{"formula": "TaW3S8", "sg": "Pmm2, No. 25", "xc": "r2SCAN+D3(BJ)", "longest distance from S to its first shell of neighbours [Å]": 2.449}
{"formula": "Cd3S2Se", "sg": "I4/mmm, No. 139", "xc": "LDA", "volume [Å³ per atom]": 20.0}